Computed values

At the r2SCAN+rVV10 level, Bi2AlSe4Br in #12 shows a Br 4p orbital occupancy per atom of 5.5 and a mean energy of the filled bromine 4p states measured from the valence band edge of -1.99 eV.